Formula, Symmetry, Case, Method, Remark, Change in formation energy per unit tensile biaxial strain in the (001) plane for charge state +1 with the Fermi level at the valence band maximum [meV/%], "Rate of change of formation energy with axial tensile strain, stress applied along [100] only, charge +1, electron chemical potential at the valence band maximum [meV/%]"
monoclinic hafnia, No. 14, "Fe_i center, minimum-energy configuration at every charge state", HSE, the supercell may bias an open shell's anisotropy; not checked against measurements, -110, -31